Relaxed structures from a DFT study of Ba on Hf's site next to N on O's site in HfO2 (P21/c); on the O site with 3 Hf at 2.04 to 2.14 Å

They can include metastable forms, forms that only their symmetry keeps from distorting, and reference structures, such as a clean host or a free molecule. Many lattices were held, and may come from another functional. Learned potentials proposed many of the starting structures, and made any amorphous part.

A supercell with the defect (1 Ba, 47 Hf, 1 N and 95 O atoms, charge +3), relaxed in r2SCAN:
144
Lattice="-4.2489 10.3633 -5.2169 4.2489 10.3633 5.2169 11.0918 -5.1816 -5.2374" pbc="T T T"
N 8.461 7.24 -7.944
O 6.158 6.588 -7.794
O 6.51 3.702 -7.708
O 6.617 9.138 -7.708
O 8.799 6.318 -7.11
O 8.493 11.276 -7.068
O 8.476 0.881 -7.034
O 3.368 6.037 -7.042
Hf 5.102 4.963 -6.771
Hf 5.046 10.178 -6.771
Hf 2.257 7.563 -6.381
Hf 7.254 2.353 -6.331
O 8.997 3.644 -6.247
Hf 7.125 7.709 -6.207
O 9.046 -1.731 -6.042
O 3.884 3.484 -5.988
O 3.929 8.634 -6.033
O 8.956 8.72 -5.973
O -1.285 8.765 -5.836
O 10.944 -3.892 -5.389
O 10.833 1.271 -5.372
O 0.662 6.388 -5.394
O 5.734 1.254 -5.345
O 5.674 6.443 -5.262
O 10.881 6.442 -5.272
O 10.903 11.541 -5.348
O 0.58 11.639 -5.305
O 5.687 11.617 -5.346
O 1.131 9.088 -5.166
O 6.233 3.928 -5.121
O 6.166 9.118 -5.079
O 8.066 1.755 -4.459
O 8.062 6.84 -4.51
O 8.012 12.014 -4.468
O 2.88 6.906 -4.406
O 2.897 12.091 -4.419
Hf -0.268 7.726 -4.282
Hf 4.666 2.785 -4.151
Hf 9.657 13.139 -4.155
Hf 4.654 13.16 -4.16
Hf 9.811 -2.438 -4.124
Hf 9.765 2.804 -4.142
Hf 4.599 7.961 -4.088
Hf 9.739 7.997 -4.12
Hf -0.242 13.298 -4.115
O -2.201 12.29 -3.887
Ba -2.738 9.845 -3.843
Hf 6.89 0.204 -3.737
Hf 11.985 0.217 -3.704
Hf 1.825 5.315 -3.703
Hf 6.857 5.393 -3.707
Hf 1.756 10.583 -3.728
Hf 6.83 10.58 -3.676
Hf 11.967 10.568 -3.71
Hf 6.868 15.753 -3.732
Hf 12.016 5.42 -3.634
O 8.585 -0.888 -3.455
O 8.595 4.315 -3.467
O 3.479 4.242 -3.356
O 8.518 9.426 -3.376
O 3.418 9.481 -3.414
O 8.541 14.647 -3.409
O 3.482 14.677 -3.439
O 10.395 1.374 -2.762
O 10.386 11.63 -2.756
O 5.291 1.314 -2.727
O 0.258 6.443 -2.741
O 5.267 6.492 -2.691
O 10.411 6.531 -2.711
O 0.409 9.008 -2.653
O 0.151 11.702 -2.708
O 5.258 11.68 -2.725
O 5.309 16.874 -2.746
O 5.809 -1.331 -2.538
O 0.666 3.831 -2.517
O 5.798 3.833 -2.506
O 10.883 3.868 -2.541
O 5.74 9.017 -2.494
O 10.908 9.037 -2.525
O 0.741 14.24 -2.488
O 5.799 14.179 -2.529
O 7.599 0.877 -1.85
O 2.52 5.985 -1.79
O 7.618 6.081 -1.837
O 12.747 6.088 -1.82
O 2.397 11.152 -1.779
O 7.617 11.257 -1.834
O 2.559 16.447 -1.781
O 2.475 0.876 -1.689
Hf 4.256 15.283 -1.587
Hf 4.232 -0.199 -1.542
Hf 4.246 4.944 -1.504
Hf -0.928 4.962 -1.518
Hf 9.325 4.982 -1.546
Hf 9.322 10.138 -1.543
Hf 4.198 10.154 -1.515
Hf -0.916 15.332 -1.506
Hf -0.631 10.141 -1.321
Hf 1.256 2.427 -1.163
Hf 6.456 2.372 -1.128
Hf 11.508 2.385 -1.119
Hf 1.365 7.468 -1.091
Hf 6.429 7.564 -1.09
Hf 11.554 7.574 -1.088
Hf 6.447 12.731 -1.084
Hf 1.356 12.771 -1.052
Hf 1.28 17.898 -1.132
O 8.15 3.451 -0.846
O 13.1 3.549 -0.8
O 3.015 8.622 -0.833
O 8.122 8.681 -0.774
O 3.072 13.798 -0.842
O 3.049 3.407 -0.697
O 4.873 6.439 -0.097
O 9.986 6.45 -0.126
O 4.861 11.62 -0.121
O 0.019 19.241 -0.099
O 0.281 3.918 0.127
O 10.431 3.927 0.085
O 5.439 3.97 0.099
O 0.314 9.081 0.117
O 5.329 9.117 0.103
O 10.474 9.111 0.079
O 0.233 14.239 0.118
O 5.368 14.278 0.095
O 2.075 6.877 0.765
O 7.198 6.919 0.794
O 12.33 6.881 0.786
O 7.193 12.049 0.814
O 2.088 12.095 0.814
O 2.045 17.435 0.919
Hf 3.789 7.989 1.077
Hf 8.918 7.997 1.072
Hf 3.797 13.165 1.069
Hf 6.053 5.46 1.534
Hf 5.995 10.562 1.53
O 2.675 4.344 1.808
O 2.611 9.476 1.823
O 2.634 14.721 1.764
O 7.691 9.449 1.88
O 4.448 6.527 2.5
O 4.447 11.698 2.466
O 4.948 9.031 2.692
Hf 3.345 10.141 3.71
